Calculated properties

formula & space group & case & method & remark & result \\
\hline
TaN (tantalum mononitride) & P$\bar{6}$m2 & osmium-for-nitrogen substitution & PBEsol on r2SCAN geometries & not checked against measurements; may not be converged with the cell's size & E$_{sol}$(Os) vs. bulk Os and N$_{2}$ 12.23 eV \\
Cu$_{2}$Al$_{3}$ & P$\bar{3}$m1 & C at a vacancy of Cu near Cu on Al's site, replacing one 1a Al atom & PBEsol & not checked against measurements; may depend on the cell's size & relative formation energy versus the interstitial C–Al vacancy complex, vacancy on the 1an Al site -1.79 eV \\